First-principles data

ordered InP$_{0.2}$As$_{0.8}$ (No. 44) / LAK / conduction-band effective mass: 0.05 m0
MoSrPO$_{2}$ (No. 123), 16 GPa / optB86b-vdW+U / density of states within about 0.2 eV of the Fermi energy: 0.285 states/eV per atom